Calculated properties

pair of neutral O and Zr atoms in vacuum, different orbitals for different spins, lowest state found by scalar-relativistic CCSD(T) (remark: unlike r2SCAN's) => excess of α over β electrons at an interatomic distance of 0.8 Å 2, excess of α over β electrons at an interatomic distance of 1.2 Å 0.00, excess of α over β electrons at an interatomic distance of 1.3 Å 0.00, excess of α over β electrons at an interatomic distance of 1.4 Å 0.00, excess of α over β electrons at an interatomic distance of 1.5 Å 0.00
(Zn, Ta)-codoped w-GaN with Zn on 16.7% and Ta on 8.33% of cation sites, unstressed, one Ga36Zn8Ta4N48 SQS, uniform polarity inversion across the flat-layer hexagonal state by PBEsol (remark: not checked against measurements) => energy barrier for polarization reversal 352.2 meV per formula unit, energy of the switched state relative to the initial state, with the dopant sites unchanged 1.2 meV per formula unit, c-axis spontaneous polarization, half the polarization change on switching 131.2 μC/cm2
substitutional In at a lattice site 4.0 Å below the ferromagnetic Co(0001) surface by rev-vdW-DF2 => Δz of In from the topmost clean-surface atoms (positive outward) -3.90 angstrom, off-site relaxation distance of indium 0.07 angstrom, closest indium–cobalt contact distance 2.55 angstrom, Bader charge of the indium atom 0.33 e, change in the slab's magnetic moment -3.0 μB, maximum host-atom displacement Δr_max 0.17 angstrom
HfCp2Me2 adsorbed on amorphous SiO2 with 4.1 OH per nm², 0.69 intact molecules per nm² by ωB97M-V//r2SCAN+rVV10 (remark: the same calculation in r2SCAN+rVV10 missed its lab check; one small patch, and a learned potential made the glass; the surface is metastable, as it has a lower form) => adsorption energy, negative when adsorption is favourable -1.26 eV
V2N in P-31m, no. 162, Ru on the vanadium site by RPBE on r2SCAN geometries (remark: not checked against measurements) => Ru impurity formation energy, referenced to bulk Ru and bulk V 1.95 eV
amorphous Al2O3 on amorphous InGaZn4O7, O vacancy (charge +2; 5.1 Å into the amorphous Al2O3 from the interface; nearest its centre are Al at 1.8 Å, O at 1.9 Å and O at 2.1 Å) in a stack by PBEsol on HSE06 geometries (remark: atoms' shifts narrowly missed their lab check; one small model of the interface; includes a wider rearrangement of the stack) => change in initial-state Al 2p binding energy caused by the defect at one atom 1.8 Å from its centre 0.98 eV, change in initial-state O 1s binding energy caused by the defect at one atom 1.9 Å from its centre 1.91 eV, change in initial-state O 1s binding energy caused by the defect at one atom 2.1 Å from its centre 0.83 eV, change in initial-state Al 2p binding energy caused by the defect at one atom 2.1 Å from its centre 0.91 eV, change in initial-state O 1s binding energy caused by the defect at one atom 2.3 Å from its centre 1.21 eV, change in initial-state Al 2p binding energy caused by the defect at one atom 2.6 Å from its centre 0.83 eV
hydroxylated monoclinic HfO2(-111), with 2.3 terminal OH and 2.3 bridging OH per nm², surface O atom (bonded to 2 Hf, and to Si of the adsorbate; 0.6 Å below the adsorbate-free surface's top heavy atom) beside the adsorbed product of the step O-H* + SiMe3(NMe2) → O-SiMe3* + HNMe2, coverage 0.76 per nm² by r2SCAN+rVV10 (remark: the product may have lower forms) => shortest O–Hf bond 2.13 angstrom, longest O–Hf bond length 2.17 angstrom, O–Si bond length to the adsorbate 1.66 angstrom
clean Ru(0001), thiophene adsorbed, 1.01 nm² surface unit cell by r2SCAN+rVV10 => minimum S(molecule)–Ru(surface) distance 2.34 angstrom, minimum C(molecule)–Ru(surface) distance 2.13 angstrom, maximum relative elongation of the molecule's C–S bonds on adsorption 6 %, total Bader charge of the adsorbed molecule -0.36 e